reaction AlH3(N(CH3)3)* → AlH3* + N(CH3)3* on Al/Ir-terminated IrAl(110) precovered with 2.9 CH2CHCH2 per nm², 1.02 nm² cell
functional: optB88-vdW//rev-vdW-DF2
remark: the same calculation in rev-vdW-DF2 missed its lab check on clean surfaces' barriers; the barrier may be far too high, as the path may not begin at the reactant's lowest pose; only an estimate, as no saddle converged
apparent activation energy relative to the gas-phase reactant: -2.09 eV
change in apparent activation energy relative to the clean surface, both measured from the gas phase: 0.52 eV